First-principles data

Ba2Ag5Al5 (space group Cmmm), elements: metals
functional: r2SCAN meta-GGA
energy of the cheapest swap of two unlike atoms: -0.12 eV

CaMo2O4 (space group Fd-3m)
functional: r²SCAN+U
energy of the cheapest swap of two unlike atoms: 2.14 eV

Os3Rh (space group P-6m2)
functional: r2SCAN meta-GGA
energy of the cheapest swap of two unlike atoms: 0.01 eV

La2Ni9Sb (space group Cmmm)
functional: r2SCAN meta-GGA
energy of the cheapest swap of two unlike atoms: 0.12 eV

CdTe2Tl2 (space group P2_1/c)
functional: r2SCAN meta-GGA
energy of the cheapest swap of two unlike atoms: 0.66 eV

Bi2Ca3Te6 (space group R-3m)
functional: r2SCAN meta-GGA
energy of the cheapest swap of two unlike atoms: 0.35 eV

CdCu2Y2 (space group P4/mbm)
functional: r2SCAN meta-GGA
energy of the cheapest swap of two unlike atoms: 1.19 eV

CuGaMg2S4 (space group Pmn2_1), elements: metals
functional: r2SCAN meta-GGA
energy of the cheapest swap of two unlike atoms: 0.23 eV